Computed values

compound  case  functional  remark  result
amorphous InGaZnO4  O atom (neighbours Ga at 1.81 Å (which has 4 O), In at 2.12 Å (6 O), In at 2.32 Å (6 O)), defect-free, quenched sample 5, 1 eV broadening, energy scale calibrated to ZnO's measured peak  r2SCAN with a full core hole  not checked against measurements; a learned potential made the glass  peak cross-section of the O K-edge absorption (1st of 5 peaks) 0.91 Mb; peak cross-section of the O K-edge absorption (2nd of 5 peaks) 0.77 Mb; peak cross-section of the O K-edge absorption (3rd of 5 peaks) 0.90 Mb; peak cross-section of the O K-edge absorption (4th of 5 peaks) 0.42 Mb; peak cross-section of the O K-edge absorption (5th of 5 peaks) 0.44 Mb
amorphous multicomponent oxide with In, Ga and Zn cations in a mole ratio of 2:2:1  O atom (neighbours Ga at 1.85 Å (which has 4 O), In at 2.09 Å (6 O), In at 2.11 Å (6 O)), quenched, defect-free, sample ID 4, 1 eV broadening applied, energy calibrant: measured ZnO peak  LAK with a full core hole on r2SCAN geometries  not checked against measurements; a learned potential made the glass  peak cross-section of the O K-edge absorption (1st of 4 peaks) 1.05 Mb; peak cross-section of the O K-edge absorption (2nd of 4 peaks) 0.85 Mb; peak cross-section of the O K-edge absorption (3rd of 4 peaks) 0.80 Mb; peak cross-section of the O K-edge absorption (4th of 4 peaks) 0.35 Mb
amorphous In-Zn-O with In:Zn = 1:3  O atom (neighbours Zn at 1.99 Å (which has 4 O), Zn at 2.04 Å (5 O), Zn at 2.05 Å (5 O), In at 2.14 Å (5 O); 3.56 Å from the defect) at an O vacancy (charge 0; the missing O was bonded to 2 In and 2 Zn; nearest metals In at 1.7 Å, Zn at 2.3 Å, In at 2.5 Å, Zn at 2.6 Å and Zn at 3.1 Å), 1 eV broadening, energies calibrated against the measured ZnO peak  r2SCAN with half a core hole  not checked against measurements; a learned potential made the glass; it may ionize in a larger cell; includes a lasting rearrangement of the glass  peak cross-section of the O K-edge absorption (the only peak) 1.18 Mb
amorphous In-Zn-O with In:Zn = 1:1  O atom (neighbours Zn at 1.88 Å (which has 4 O), Zn at 2.02 Å (4 O), In at 2.06 Å (5 O), Zn at 2.25 Å (5 O)), quenched, defect-free, sample ID 4, 1 eV broadening applied, energy calibrant: measured ZnO peak  r2SCAN with half a core hole  not checked against measurements; a learned potential made the glass  peak cross-section of the O K-edge absorption (1st of 3 peaks) 0.96 Mb; peak cross-section of the O K-edge absorption (2nd of 3 peaks) 1.04 Mb; peak cross-section of the O K-edge absorption (3rd of 3 peaks) 0.47 Mb
amorphous multicomponent oxide with In, Ga and Zn cations in a mole ratio of 5:1:6  O atom (of a hydroxyl; neighbours Ga at 2.05 Å (which has 5 O), Zn at 2.12 Å (5 O), In at 2.22 Å (5 O); H at 0.984 Å; 0.98 Å from the defect) at interstitial H (charge +1; as a hydroxyl; nearest metals Zn at 2.6 Å, Ga at 2.7 Å, Zn at 2.8 Å, Zn at 2.8 Å and In at 2.9 Å), 1 eV broadening, energies calibrated against the measured ZnO peak  LAK with a full core hole on r2SCAN geometries  not checked against measurements; a learned potential made the glass  peak cross-section of the O K-edge absorption (1st of 3 peaks) 1.02 Mb; peak cross-section of the O K-edge absorption (2nd of 3 peaks) 1.23 Mb; peak cross-section of the O K-edge absorption (3rd of 3 peaks) 0.46 Mb
amorphous multicomponent oxide with In, Ga and Zn cations in a mole ratio of 10:1:1  O atom (neighbours In at 2.10 Å (which has 6 O), Ga at 2.11 Å (5 O), In at 2.16 Å (6 O), In at 2.17 Å (6 O)), quenched, defect-free, sample ID 2, 1 eV broadening applied, energy calibrant: measured ZnO peak  LAK with a full core hole on r2SCAN geometries  not checked against measurements; a learned potential made the glass  peak cross-section of the O K-edge absorption (1st of 3 peaks) 0.86 Mb; peak cross-section of the O K-edge absorption (2nd of 3 peaks) 0.89 Mb; peak cross-section of the O K-edge absorption (3rd of 3 peaks) 0.35 Mb
amorphous In-Ga-Zn oxide (In:Ga:Zn = 4:1:1)  O atom (neighbours In at 2.10 Å (which has 5 O), In at 2.19 Å (6 O), In at 2.27 Å (6 O), In at 2.33 Å (6 O)), defect-free, quenched sample 2, 1 eV broadening, energy scale calibrated to ZnO's measured peak  r2SCAN with half a core hole  not checked against measurements; a learned potential made the glass  peak cross-section of the O K-edge absorption (1st of 2 peaks) 1.23 Mb; peak cross-section of the O K-edge absorption (2nd of 2 peaks) 0.88 Mb
amorphous multicomponent oxide with In, Ga and Zn cations in a mole ratio of 1:3:6  O atom (neighbours Ga at 1.83 Å (which has 4 O), Zn at 1.95 Å (4 O), Zn at 1.95 Å (4 O)), quenched, defect-free, sample ID 3, 1 eV broadening applied, energy calibrant: measured ZnO peak  r2SCAN with a full core hole  not checked against measurements; a learned potential made the glass  peak cross-section of the O K-edge absorption (1st of 3 peaks) 0.99 Mb; peak cross-section of the O K-edge absorption (2nd of 3 peaks) 1.06 Mb; peak cross-section of the O K-edge absorption (3rd of 3 peaks) 0.48 Mb
amorphous multicomponent oxide with In, Ga and Zn cations in a mole ratio of 5:1:3  O atom (neighbours Zn at 1.90 Å (which has 5 O), In at 2.02 Å (5 O), In at 2.14 Å (6 O)), quenched, defect-free, sample ID 4, 1 eV broadening applied, energy calibrant: measured ZnO peak  r2SCAN with half a core hole  not checked against measurements; a learned potential made the glass  peak cross-section of the O K-edge absorption (1st of 5 peaks) 0.49 Mb; peak cross-section of the O K-edge absorption (2nd of 5 peaks) 0.76 Mb; peak cross-section of the O K-edge absorption (3rd of 5 peaks) 0.86 Mb; peak cross-section of the O K-edge absorption (4th of 5 peaks) 0.81 Mb; peak cross-section of the O K-edge absorption (5th of 5 peaks) 0.52 Mb
amorphous multicomponent oxide with In, Ga and Zn cations in a mole ratio of 1:1:2  O atom (of a hydroxyl; neighbours Ga at 1.94 Å (which has 4 O), Zn at 2.05 Å (4 O), Zn at 2.21 Å (5 O); H at 0.998 Å; 1.0 Å from the defect) at interstitial H (charge +1; as a hydroxyl; nearest metals Ga at 2.4 Å, Zn at 2.5 Å, Zn at 2.6 Å, Zn at 2.8 Å and Ga at 2.9 Å), 1 eV broadening, energies calibrated against the measured ZnO peak  LAK with a full core hole on r2SCAN geometries  not checked against measurements; a learned potential made the glass  peak cross-section of the O K-edge absorption (1st of 3 peaks) 1.28 Mb; peak cross-section of the O K-edge absorption (2nd of 3 peaks) 1.48 Mb; peak cross-section of the O K-edge absorption (3rd of 3 peaks) 0.29 Mb
non-crystalline In<sub>2</sub>O<sub>3</sub>  O atom (neighbours In at 2.09 Å (which has 5 O), In at 2.12 Å (5 O), In at 2.21 Å (6 O)), quenched, defect-free, sample ID 3, 1 eV broadening applied, energy calibrant: measured ZnO peak  r2SCAN with a full core hole  not checked against measurements; a learned potential made the glass  peak cross-section of the O K-edge absorption (1st of 3 peaks) 0.92 Mb; peak cross-section of the O K-edge absorption (2nd of 3 peaks) 0.85 Mb; peak cross-section of the O K-edge absorption (3rd of 3 peaks) 0.32 Mb
amorphous In-Ga-O with In:Ga = 1:1  O atom (neighbours In at 2.18 Å (which has 6 O), In at 2.21 Å (6 O), In at 2.28 Å (7 O), In at 2.30 Å (6 O)), quenched, defect-free, sample ID 4, 1 eV broadening applied, energy calibrant: measured ZnO peak  LAK with a full core hole on r2SCAN geometries  not checked against measurements; a learned potential made the glass  peak cross-section of the O K-edge absorption (1st of 3 peaks) 1.15 Mb; peak cross-section of the O K-edge absorption (2nd of 3 peaks) 0.91 Mb; peak cross-section of the O K-edge absorption (3rd of 3 peaks) 0.36 Mb
non-crystalline Ga<sub>2</sub>O<sub>3</sub>  O atom (neighbours Ga at 1.82 Å (which has 5 O), Ga at 1.91 Å (5 O), Ga at 2.20 Å (6 O)), quenched configuration 4, free of defects, after an energy-lowering rearrangement, broadening width 1 eV, measured ZnO peak used as the energy calibration standard  r2SCAN with half a core hole  not checked against measurements; a learned potential made the glass  peak cross-section of the O K-edge absorption (1st of 2 peaks) 1.31 Mb; peak cross-section of the O K-edge absorption (2nd of 2 peaks) 0.78 Mb
amorphous In-Ga-Zn oxide (In:Ga:Zn = 3:1:1)  O atom (neighbours Ga at 1.84 Å (which has 4 O), In at 2.12 Å (5 O), In at 2.15 Å (6 O)), defect-free, quenched sample 2, 1 eV broadening, energy scale calibrated to ZnO's measured peak  LAK with a full core hole on r2SCAN geometries  not checked against measurements; a learned potential made the glass  peak cross-section of the O K-edge absorption (1st of 4 peaks) 1.08 Mb; peak cross-section of the O K-edge absorption (2nd of 4 peaks) 0.78 Mb; peak cross-section of the O K-edge absorption (3rd of 4 peaks) 0.57 Mb; peak cross-section of the O K-edge absorption (4th of 4 peaks) 0.41 Mb
amorphous multicomponent oxide with In, Ga and Zn cations in a mole ratio of 2:1:1  O atom (neighbours Zn at 1.93 Å (which has 4 O), In at 2.09 Å (4 O), In at 2.29 Å (5 O), Zn at 2.42 Å (5 O); 2.71 Å from the defect) at an O vacancy (charge +2; the missing O was bonded to 2 In and 1 Ga; nearest metals In at 2.2 Å, Ga at 2.7 Å, Zn at 2.7 Å, In at 2.7 Å and Zn at 3.0 Å), 1 eV broadening, energies calibrated against the measured ZnO peak  r2SCAN with a full core hole  not checked against measurements; a learned potential made the glass  peak cross-section of the O K-edge absorption (1st of 4 peaks) 0.89 Mb; peak cross-section of the O K-edge absorption (2nd of 4 peaks) 0.53 Mb; peak cross-section of the O K-edge absorption (3rd of 4 peaks) 0.51 Mb; peak cross-section of the O K-edge absorption (4th of 4 peaks) 0.47 Mb
amorphous multicomponent oxide with In, Ga and Zn cations in a mole ratio of 3:1:2  O atom (neighbours Zn at 1.79 Å (which has 3 O), In at 2.06 Å (5 O), In at 2.06 Å (5 O); 3.19 Å from the defect) at an O vacancy (charge +2; the missing O was bonded to 2 In, 1 Ga and 1 Zn; nearest metals In at 2.1 Å, In at 2.3 Å, Ga at 2.4 Å, Zn at 2.9 Å and Ga at 3.3 Å), 1 eV broadening, energies calibrated against the measured ZnO peak  LAK with a full core hole on r2SCAN geometries  not checked against measurements; a learned potential made the glass; includes a lasting rearrangement of the glass  peak cross-section of the O K-edge absorption (1st of 2 peaks) 0.98 Mb; peak cross-section of the O K-edge absorption (2nd of 2 peaks) 0.66 Mb